First-principles data

Compound  Functional  Result
monoclinic YTaO₄(010)/cubic CaF₂(111) heterointerface  r2SCAN+rVV10 with HSE06 band edges  valence-band offset (YTaO₄ minus CaF₂) 1.81 eV; conduction-band offset (YTaO₄ minus CaF₂) -2.05 eV
interface between HfGa₃ and 3C-SiC(100)  r²SCAN  interfacial energy per unit area (γ_int) 2.17 J/m^2